Calculated properties

The (11-20) face of hexagonal-diamond germanium (8.1 Å layer with hydrogen surface passivation) was studied in SCAN, where its EA equals 3.3 eV.
Measurements on InAs (zincblende, F-43m) find an electron affinity of 4.9 eV (298 K). The (10-10) face of WZ indium(III) arsenide (d<sub>slab</sub> = 11.2 Å) was studied in GGA-PBEsol, where its EA equals 4.3 eV.
Within revTPSS, the (100) surface of CsAuBr3 perovskite in I4/mmm (4.0 Å film) is found to have an ionization energy of 5.6 eV.
Within GGA-PBE, the (110) face of CoNiSi<sub>4</sub> in I4<sub>1</sub>/amd, tetragonal (d<sub>slab</sub> = 3.8 Å) is found to have a mean density of states in a window of roughly ±0.2 eV centred on E<sub>F</sub> of 0.511 states/eV per atom.
Within PET-MAD-S 1.6 (machine-learned potential), the (110) face of cubic zinc(II) sulfide (d<sub>slab</sub> = 5.7 Å) is found to have an E<sub>surf</sub> of 0.6 J/m².
When Pt (Fm-3m) is measured, the mean surface energy is 2.28 J/m² (polycrystal). The (110) face of platinum (Pt) (d<sub>slab</sub> = 9.8 Å) was studied in MEAM (force field), where its E<sub>surf</sub> equals 2.2 J/m².
PbSnSSe in R3m, rhombohedral was studied in PET-MAD-S 1.6 (machine-learned potential), where its formation enthalpy equals -0.6 eV/atom.
A neutral B interstitial (B<sub>i</sub>) in Nb<sub>2</sub>CO in P-6m2, hexagonal (36-atom supercell, referenced to the pure elements) was studied in MACE-MPA-0 (machine-learned potential), where its E<sub>f</sub> equals -0.3 eV.
Within r²SCAN, the (110) face of B2 IrAl in Pm-3m, cubic (d<sub>slab</sub> = 16.9 Å) is found to have a work function φ of 5.1 eV.
Within GGA-PBE, the (11-20) face of InAl<sub>2</sub>Sb<sub>3</sub> in P3m1, trigonal (d<sub>slab</sub> = 6.7 Å) is found to have an ionization energy of 4.8 eV.
A neutral La vacancy in LaPb3 in P4/mmm (under +1% of biaxial strain in the (001) plane, 32-atom cell, La-rich) was studied in SevenNet-l3i5 (machine-learned potential), where its E<sub>f</sub> equals 2.3 eV.
Within GGA-PBE, a Nb atom occupying a Zr lattice site (NbZr) (site 2 of 3) in LaZr<sub>3</sub>Si<sub>4</sub> in Pm, monoclinic (-0.75% biaxial strain in the (001) plane (indexed on the ordered cell), 16.7% Nb doping) is found to have a cell parameter a of 5.474 Å, a cell length b of 3.797 Å, a lattice parameter c of 7.410 Å, an avg. dopant–NN distance (7 neighbors) of 2.768 Å and a relative change in volume per atom of -1.320 %.